First-principles data

We ran a mean-field microkinetic model on RPBE//rev-vdW-DF2 (worse than guessing on published processes) on thermal TiSi2 ALD (first pulse: Ti(CH3)Cl3, second pulse: SiH3CH3, substrate: Si-terminated TiSi2(111), Strukturbericht C54) (doses: 10 Pa for 2 s then 100 Pa for 10 s, with 5 s purges) (remark: this model missed its lab check; the model has no sink for the precursor's carbon, so any that stays limits growth; saturation is unsure, as dense layers rebuild the surface; no growth of TiSi2, with solid C favoured; that may be false, as this functional puts deposition too far uphill; not yet steady) and found that its net Si growth per cycle (100 °C) is 0.016 atoms/nm² and its net Ti growth per cycle (100 °C) is 0.00 atoms/nm².